Simulation summary

r²SCAN+rVV10 run on CCl2F2 (space group No. 43) finished: linear pressure coefficient of Eg = -73.0 meV/GPa, computed band gap volume deformation potential = 0.67 eV, computed change in the smallest direct energy gap per unit volumetric strain = 0.67 eV, bulk modulus of elasticity = 9.1 GPa
DFT-r2SCAN run on CaMgCu2P2 (space group No. 164) finished: elastic tensor component C11 = 210 GPa, elastic tensor component C12 = 67.2 GPa, elastic tensor component C13 = 40.5 GPa, elastic tensor component C33 = 105 GPa, elastic tensor component C44 = 33.2 GPa, elastic tensor component C14 = 17.2 GPa
DFT-r2SCAN run on HfRh2Si2 (space group No. 139) finished: elastic tensor component C11 = 322 GPa, elastic tensor component C12 = 157 GPa, elastic tensor component C13 = 140 GPa, elastic tensor component C33 = 371 GPa, elastic tensor component C44 = 84.3 GPa, elastic tensor component C66 = 146 GPa
DFT-r2SCAN run on La3Cu2Zn (space group No. 123) finished: average volume per atom = 25 Å³/atom